Computed values

Formula; Space group; Functional; Width of hyperbolic range [eV]; Mean interband ε2 from 800 to 2500 nm
orthorhombic LuNiC2; Amm2; DFT-r2SCAN; 0.78; 6.3
Pd3Bi2; Ibam; DFT-r2SCAN; 0.00; 51
Sr2CaAu6; P6/mmm; DFT-r2SCAN; 0.19; 7.5
tetragonal LaY3Pd12; P4/mmm; DFT-r2SCAN; 0.00; 3.8
rhombohedral Mg7Rh; R-3m; DFT-r2SCAN; 0.00; 36
monoclinic Pd3Zn8; C2/m; DFT-r2SCAN; 0.00; 36
tetragonal Y2AgAu3Al4; P-4m2; DFT-r2SCAN; 0.00; 28
tetragonal BaLa2Ag; P4mm; DFT-r2SCAN; 0.00; 38
tetragonal Mg5AuIn4; P4/mmm; DFT-r2SCAN; 0.00; 34
Zr6C2O3N; C2/m; DFT-r2SCAN; 0.60; 18
tetragonal La3MgIn12; P4/mmm; DFT-r2SCAN; 0.00; 66
Y3In; I4/mmm; DFT-r2SCAN; 0.00; 40